Simulation summary

Task: estimate the r²SCAN result for GaInLa6Mn2S14 (space group P3) (remark: not the ground state).
Answer: volume 23.6 Å³ per atom